gaseous Te(NH2)(NEt2), name: amido(diethylamido)tellurium by ωB97X-D3(BJ) => Hirshfeld charge on the Te atom 0.23 e, Hirshfeld charge on the amido ligand -0.11 e, Hirshfeld charge on the diethylamido ligand -0.12 e
gaseous TeMePh, name: methyl(phenyl)tellurium by ωB97X-D3(BJ) => Hirshfeld charge on the Te atom 0.09 e, Hirshfeld charge on the methyl ligand -0.01 e, Hirshfeld charge on the phenyl ligand -0.07 e
gaseous TeMe(OSiMe3)⁺, doublet, cation of: methyl(trimethylsiloxo)tellurium by ωB97X-D3(BJ) => Hirshfeld charge on the Te atom 0.74 e, Hirshfeld charge on the methyl ligand 0.15 e, Hirshfeld charge on the trimethylsiloxo ligand 0.12 e, Hirshfeld spin population on the Te atom 0.76, Hirshfeld spin population on the methyl ligand 0.04, Hirshfeld spin population on the trimethylsiloxo ligand 0.19